crystal & system & theory & remark & reaction energy per added molecule (from 0 to 0.7 per nm²) [eV] & reaction energy per added molecule (from 0.7 to 1.4 per nm²) [eV] \\
\hline
methylated amorphous SiO2 (a model of SiOCH), with 2.8 Si-CH3 and 1.4 OH per nm² & inhibitor layer of bis(dimethylamino)dimethylsilane (bound by SiMe2(NMe2)2 + H* → SiC4H12N* + C2H7N), 1.45 nm² cell & rev-vdW-DF2//r2SCAN+rVV10 & r2SCAN+rVV10 missed its lab check on layers' densities and losses; another form might fill its gaps; one patch of a glass that a learned potential made; the slab may have a lower form & -1.04 & 0.32 \\